gas-phase dissociative ionization e⁻ + SiMe2Br → SiMe2 + Br⁺ + 2 e⁻
functional: r²SCAN-D4//ωB97X-D3(BJ)
remark: not checked against measurements
reaction threshold energy from thermochemistry at 0 K: 15.27 eV

gas-phase dissociative electron attachment e⁻ + nPrCOOH → CH2C(O)OH + C2H5⁻, parent molecule: butyric acid
functional: PBE0-D3(BJ)//ωB97X-D3(BJ)
remark: not checked against measurements
reaction threshold energy from thermochemistry at 0 K: 3.87 eV

O⁻ + FeBr⁺ ion-pair channel of gas-phase FeOBr under electron impact
functional: r²SCAN-D4//ωB97X-D3(BJ)
remark: not checked against measurements
reaction threshold energy from thermochemistry at 0 K: 11.45 eV

gas-phase dissociative electron attachment e⁻ + SiCl3(OPh) → SiCl2(OPh)⁻ + Cl
functional: PBE0-D3(BJ)//ωB97X-D3(BJ)
remark: not checked against measurements
reaction threshold energy from thermochemistry at 0 K: 2.01 eV

gas-phase dissociative ionization e⁻ + SiH2(vinyl) → SiH(vinyl)⁺ + H + 2 e⁻
functional: r²SCAN-D4//ωB97X-D3(BJ)
remark: not checked against measurements
reaction threshold energy from thermochemistry at 0 K: 11.08 eV

the gas-phase ion-pair formation e⁻ + Ti(MeCp)F3 → Ti(MeCp)F2⁺ + F⁻ + e⁻
functional: PBE0-D3(BJ)//ωB97X-D3(BJ)
remark: not checked against measurements
reaction threshold energy from thermochemistry at 0 K: 9.54 eV

gas-phase ion-pair formation e⁻ + MoO2(NEtMe) → MoO(NEtMe)⁺ + O⁻ + e⁻
functional: B2GP-PLYP-D3(BJ)//ωB97X-D3(BJ)
remark: not checked against measurements
reaction threshold energy from thermochemistry at 0 K: 12.48 eV

Cl-atom loss on electron ionization of gaseous CoFCl (products: CoF⁺ + Cl + 2 e⁻)
functional: PBE0-D3(BJ)//ωB97X-D3(BJ)
remark: not checked against measurements
reaction threshold energy from thermochemistry at 0 K: 13.00 eV

electron ionization of gaseous InCl2(NH2) with neutral loss of InCl2 to leave NH2⁺ and 2 free electrons
functional: B2GP-PLYP-D3(BJ)//ωB97X-D3(BJ)
remark: not checked against measurements
reaction threshold energy from thermochemistry at 0 K: 13.96 eV

the gas-phase dissociative ionization e⁻ + ZrOI → ZrI⁺ + O + 2 e⁻
functional: ωB97M-V//ωB97X-D3(BJ)
remark: not checked against measurements
reaction threshold energy from thermochemistry at 0 K: 14.24 eV

gas-phase dissociative electron attachment e⁻ + BMe(OH2) → B(OH2) + CH3⁻
functional: ωB97M-V//ωB97X-D3(BJ)
remark: not checked against measurements
reaction threshold energy from thermochemistry at 0 K: 3.95 eV

gas-phase dissociative attachment (e + Co(CO)(NO)(OH2) → NO⁻ + Co(CO)(OH2))
functional: B2GP-PLYP-D3(BJ)//ωB97X-D3(BJ)
remark: not checked against measurements; spin-contaminated; an electronic state is unsure
reaction threshold energy from thermochemistry at 0 K: 1.66 eV